At the LAK level, ZrTa₂Si₆ (C222) shows an electronic density of states near the Fermi level (within about 0.2 eV) of 0.205 states/eV per atom. At the DFT-PBE level, PdNi₃Si₄ (Pm) (under uniaxial strain of -0.5% in the [100] direction) shows an electronic density of states near the Fermi level (within about 0.2 eV) of 0.312 states/eV per atom, an energy difference ΔE with respect to the unstrained lattice of 0.247 meV/atom and an axial stress under uniaxial loading (tensile positive) of -0.970 GPa.